Calculations on tetragonal Ca2LaNiSr (space group P4/mmm) (under biaxial strain of -2.25% in the (100) plane) with vdW-DF-cx yield a cell volume per atom of 34 Å³ per atom.
Calculations on hexagonal CSnTiZr (space group P-6m2) with GGA-PBEsol yield a cell volume per atom of 16 Å³ per atom.
Calculations on tetragonal InRu3Zr2 (space group P4/mmm) with TM yield a cell volume per atom of 17 Å³ per atom.
With PET-OMAD-S (machine-learned potential), we obtain for orthorhombic BiLi3Te4 (space group Cmmm) a cell volume per atom of 25 Å³ per atom.